Calculated properties

Task: estimate the DFT-r2SCAN result for tetragonal Ba2MgCu2 in P4/mbm, No. 127.
Answer: closest Cu–Cu contact distance 2.47 Å, minimum Ba–Cu interatomic distance 3.33 Å and minimum Mg–Cu interatomic distance 3.38 Å

Q: What does DFT-r2SCAN give for AgPdTe in F-43m?
A: The minimum Ag–Pd interatomic distance is 2.76 Å and the minimum Pd–Te interatomic distance is 2.76 Å.